formula & space group & theory & result \\
\hline
FeTeSe & P212121 & DFT (r2SCAN) & maximum local moment m$_{max}$ 3.19 Bohr magnetons; spontaneous magnetization 0.00 T; unsigned degree of spin polarisation at E$_F$ 0.00 %; min(E$_{non}$-FM) − E$_{FM}$ -32 meV per magnetic atom \\
Cr8AlGe2C4 & P-6m2 & DFT (r2SCAN) & maximum local moment m$_{max}$ 2.12 Bohr magnetons; spontaneous magnetization 0.15 T; unsigned degree of spin polarisation at E$_F$ 25 % \\